formula & symmetry & system & method & result \\
\hline
orthorhombic CuAlTeSe & No. 24 & - & r²SCAN+rVV10, harmonic & r2SCAN-calculated lowest optical vibrational frequency at Γ (minus sign for imaginary modes) 58 cm⁻¹; largest vibrational wavenumber at the Brillouin-zone centre (r2SCAN, LO shift omitted) 344 cm⁻¹; lowest r2SCAN phonon frequency at zone-boundary points q = G/2 (negative if imaginary) 46 cm⁻¹; phonon ω_min (r2SCAN, negative if imaginary, else 0) 0 cm⁻¹; maximum phonon energy ħω_max (r²SCAN) 362 cm⁻¹; mode-averaged phonon frequency ω_avg from the r2SCAN meta-GGA 173 cm⁻¹ \\
CaAgZn & C2/m & neutral Zn vacancy, Zn-rich & r²SCAN+rVV10 & formation energy 0.94 eV \\
orthorhombic Sc4As3S & No. 65 & (201) surface & r²SCAN & vacuum work function 3.67 eV \\
tetragonal PuPd2Si2 & No. 139 & (112) surface & r²SCAN & H adsorption energy (r2SCAN) -0.44 eV; ΔE_ads(CO) at the r²SCAN level -1.205 eV; E_ads(H) − E_ads(CO) (r²SCAN) 0.77 eV \\
Hf(CN2)2 & Pbcn & - & derived from HSE06, and from the study of self-trapping (r²SCAN+rVV10, with the carrier's self-interaction removed), with any spin-orbit correction & calculated band gap (including any spin-orbit correction) minus the self-trapped hole level depth 3.18 eV \\
orthorhombic CrIr5 & No. 65 & - & r²SCAN & bulk modulus K 327 GPa \\
rhombohedral Zr3N2 & No. 167 & (10-10) surface & r²SCAN & vacuum work function 3.29 eV \\
orthorhombic CsCuS4 & No. 19 & (011) surface & r²SCAN & γ_surf 0.17 J/m2 \\